First-principles data

Compound	Symmetry	Case	Functional	Result
vanadium disulfide	P6<sub>3</sub>/mmc, No. 194	neutral F in an interstitial position (F<sub>i</sub>), cell size N<sub>atoms</sub> = 24	PBE+D3(BJ)	density of states within about 0.4 eV of the Fermi level 0.463 states/eV per atom; spin polarisation near the Fermi level -10.78 %; net spin moment of the cell 3.461 μB; largest spin moment on one atom 0.761 μB
Ge<sub>7</sub>Si	R3, No. 146	Sb-on-Ge substitution (Sb<sub>Ge</sub>) (site 2 of 3), 14.3% Sb substitution	LDA	density of states within about 0.4 eV of the Fermi level 0.324 states/eV per atom